First-principles data

When the band of the Si-Cl stretch of Cl bonded to Si (one mode per cell) at the reacting site after the step SiH3Cl(g) → SiH2Cl* + H* (at the two atoms of one dimer (bare Si and bare Si)) on clean Si(001)-2×1 (2.4 nm² cell) is calculated with rev-vdW-DF2 (remark: not checked against measurements; the product may have lower forms), the surface-normal component of the infrared intensity per cell is 4.3 km/mol.
When Ir3Ge7-type Mo3Sb7 (structure optimized with r2SCAN) is calculated with r²SCAN + Boltzmann transport with a constant relaxation time (remark: this method missed its lab check on Hall coefficients for a constant mean free path), the weak-field ordinary Hall coefficient at 295 K is 0.672 ×10⁻¹⁰ m³/C.
We ran ωB97M-V//ωB97X-D3(BJ) on the gas-phase dissociative electron attachment e⁻ + POF → PO + F⁻ (remark: not checked against measurements) and found that its thermochemical onset at 0 K is 2.35 eV.
We ran r²SCAN+rVV10//rev-vdW-DF2 on the reaction MoO2I2(g) + 3/2 Si2H6(g) → Mo(s) + SiI2(g) + 2 SiO(g) + 9/2 H2(g) (remark: this method missed its lab check, putting depositions too far uphill) and found that its reaction energy (electronic) is 3.91 eV, its free energy of reaction, ΔGr, at 200 °C and a partial pressure of 1 bar for each gas is 0.71 eV, its free energy of reaction, ΔGr, at 300 °C and a partial pressure of 1 bar for each gas is 0.10 eV and its free energy of reaction, ΔGr, at 400 °C and a partial pressure of 1 bar for each gas is -0.51 eV.
When the gas-phase dissociative ionization e⁻ + SiEt(NMe2)2 → SiEt(NMe2)⁺ + NMe2 + 2 e⁻ is calculated with PBE0-D3(BJ)//ωB97X-D3(BJ) (remark: not checked against measurements), the thermochemical onset at 0 K is 9.58 eV.
We ran rev-vdW-DF2 on dicobalt hexacarbonyl tert-butylacetylene adsorbed on bare Cu(111) (intact molecule, surface coverage 0.67 nm^-2) (remark: the same calculation in r2SCAN+rVV10 missed its lab check; partly dissociated, with a bond stretched by over 18%) and found that its electronic adsorption energy ΔE_ads, exothermic negative is -1.48 eV.
We ran a collision-limit estimate on ωB97M(2)//PBE0-D3(BJ) on the gas-phase reaction AsH2(NCO) → AsH2 + NCO (remark: not checked against measurements) and found that its log₁₀ of the upper-bound high-pressure-limit rate coefficient in s⁻¹ at 200 °C is -17.1, its log₁₀ of the upper-bound high-pressure-limit rate coefficient in s⁻¹ at 300 °C is -11.0 and its log₁₀ of the upper-bound high-pressure-limit rate coefficient in s⁻¹ at 400 °C is -6.8.
We ran B2GP-PLYP-D3(BJ)//ωB97X-D3(BJ) on the WCl⁺ + OH + 2e⁻ channel in electron ionization of gas-phase WCl(OH) (remark: not checked against measurements; a ground state's spin is unsure) and found that its thermochemical onset at 0 K is 13.11 eV.
We ran r²SCAN+rVV10 on monoclinic ZrO2 (P21/c) with uncompensated O vacancies on 3.12% of O sites (epitaxially matched to polar-phase (001) at 0% in-plane biaxial strain, oriented to minimize its own energy, Zr32O62 cell) and found that its CN_eff(Zr) is 6.5, its average length of bonds to Zr is 2.140 Å, its CN_eff(O) is 3.4 and its average length of bonds to O is 2.140 Å.
We ran LAK on r²SCAN geometries on an O atom (bonded to 2 In and 1 Ga at 1.82 to 2.19 Å) in a-InGaZnO (In:Ga:Zn = 1:1:4) (quenched sample no. 1, free of defects) (remark: such values missed their lab check; a learned potential made the glass) and found that its C_Q(¹⁷O) is 3.91 MHz.
We ran rev-vdW-DF2//r²SCAN+rVV10 on the etch reaction ZnO(s) + 2 HCl(g) + 2 NMe3(g) → ZnCl2(NMe3)2(g) + H2O(g) of solid ZnO (P63mc) (remark: only r2SCAN+rVV10 has a lab check's verdict) and found that its ΔE_rxn per atom removed (overall reaction) is -2.02 eV.
When CH2CC/CoSi(100) with mixed Co/Si termination is calculated with rev-vdW-DF2, the nearest surface Co distance from adsorbate C is 1.81 Å, the nearest surface Si distance from adsorbate C is 2.01 Å, the largest C-C bond length inside the adsorbate is 1.42 Å and the longest C–H bond in the adsorbed species is 1.10 Å.
When MoO2Cl2 adsorbed on a full inhibitor layer of HCOOH (bound by HCOOH + OH* → CHO2* + H2O; 4.5 per nm²) on a-Al2O3 (7.2 OH/nm²) (surface cell area 1.11 nm²) is calculated with transition-state theory on HSE06-D3(BJ)//r²SCAN+rVV10 (remark: not checked against measurements; one patch of a glass that a learned potential made; the slab has a lower form; with estimated vibrations), the Arrhenius E_des for intact molecular desorption at 400 °C is 1.07 eV, the log10(k_des/s⁻¹) for molecular desorption at 250 °C is 7.5, the log10(k_des/s⁻¹) for molecular desorption at 400 °C is 9.8 and the log10(k_des/s⁻¹) for molecular desorption at 550 °C is 11.3.
We ran r2SCAN on Bi_N at the (111) CTB in BN (F-43m) (rotational twin, charge state 0) and found that its Bader charge on Bi at the site closest to the fault plane is 0.09 e, its shortest interatomic distance from Bi at the site adjacent to the fault plane (closest site) is 1.968 Å, its bismuth Bader net charge away from the fault (bulk-like site) is 0.11 e, its dNN(Bi) far from the fault is 1.964 Å and its ΔV_rel at a site remote from the fault plane is 22.5 Å^3.
When a C atom (bonded to 2 H and 2 C; C-C 1.48 to 1.52 Å) of intact adsorbed Ru(EtCp)2 on bare RuAl(110) (coverage 1.00 per nm²) is calculated with RPBE ΔSCF on r²SCAN+rVV10 geometries (remark: its lab check passed, but had no case like this; partly dissociated, with a bond stretched by over 18%; at best metastable, as a reacted form is lower), the C 1s XPS peak position on a Fermi-referenced binding-energy scale calibrated with one measured line is 285.11 eV.
When a Si dangling bond (backed by three O) with added H near the interface of SiO2 on Si(111) (4.8 angstroms inside the SiO2 (amorphous) from interface 2) is calculated with HSE06 (remark: one site in one model), the spin-only total magnetic moment of the supercell, charge state 0 is 0.00 μB.
When C6H6 adsorbate on Ru/Si-terminated RuSi(110) in the CsCl structure is calculated with rev-vdW-DF2 (remark: this method missed its lab check), the adsorbate binding energy (negative = attractive) is -0.74 eV and the formation energy with CH4(g) and H2(g) as reference states is 5.62 eV.
When an O atom (bonded to 1 Ga and 2 Zn at 1.83 to 1.92 Å) in amorphous Ga-Zn oxide (Ga:Zn = 5:1) (defect-free, quenched sample 2) is calculated with r2SCAN (remark: such values missed their lab check; a learned potential made the glass), the C_Q(¹⁷O) is 4.34 MHz and the η (EFG) is 0.70.
We ran LAK on r²SCAN geometries on Si3Ge (P-4m2) with a substitutional In concentration of 7.5×10²⁰/cm³ (2.08% of Si lattice sites) (ordered alloy, periodic array of neutral dopants, site beside 2 Si and 2 Ge, at the undoped r2SCAN lattice, site symmetry mm2, no spin-orbit coupling) (remark: not checked against measurements; another form is close in energy, and other methods may prefer it) and found that its VBM shift upon doping, with host-core alignment is 0.174 eV, its Bloch spectral weight of the VB edge is 88 %, its In-projected weight of the valence-band edge is 6.1 %, its shift of the conduction band minimum on doping, referenced to the host atomic cores is 0.042 eV, its band-unfolding weight of the CBM state is 96 % and its In contribution to the conduction band minimum is 1.1 %.
When the reaction CHNH* → CH* + NH* on Ni-terminated δ-Ni2Si(100) (axes b < a < c) is calculated with harmonic transition-state theory on rev-vdW-DF2 (remark: this method missed its lab check on barriers), the log10(k1/s⁻¹), forward step, T = 200 °C is -1.5, the log10(k1/s⁻¹), forward step, T = 300 °C is 1.1, the log10(k1/s⁻¹), forward step, T = 400 °C is 2.9 and the log10(k_rev/s⁻¹) at 300 °C, per site at unit coverages is 4.9.
We ran RPBE//r²SCAN+rVV10 on the reaction SnCl2* + 2 F* → Sn vacancy + SnF2Cl2(g) at a top Sn atom (originally bonded to 5 O and 1 F) on fluorinated rutile SnO2(110) surface with F coverage of 9.3 nm⁻² (1.29 nm² supercell) (remark: not checked against measurements; a state may be metastable; sensitive to the slab's thickness) and found that its E_des of the etch product is 0.03 eV.
When the reaction O2* → 2 O* on Ru(0001) precovered with 2.9 C2H5 per nm² (1.02 nm² cell) is calculated with r²SCAN+rVV10//rev-vdW-DF2 (remark: not checked against measurements; an adsorbed state may be short-lived; it may split as it lands; the search may have missed a lower arrangement of the layer), the ΔEr (each adsorbed species calculated separately) is -4.08 eV.
When the gas-phase reaction CH2C(NH2)NH2 → CH2CNH + NH3 is calculated with CCSD(T)//PBE0-D3(BJ) (remark: not checked against measurements), the reaction enthalpy at 298 K is 94.3 kJ/mol.
We ran DD-PBE0 on r²SCAN geometries on an extra Zn atom in amorphous silicon oxycarbide with 9% C and no H (Fermi level at mid-gap) (remark: not checked against measurements; the glass is a bond-switching model; no lower charge was tried) and found that its most stable charge state is 0.00 e.